Calculated properties

Crystal; System; Functional; Nearest-neighbour distance d_NN of Ta (neighbour: P), charge -1 [Å]; Distance of the Ta atom from the lattice site, charge -1 [Å]
3C-GaP; tantalum substitutional on gallium; HSE06 hybrid DFT; 2.40; 0.09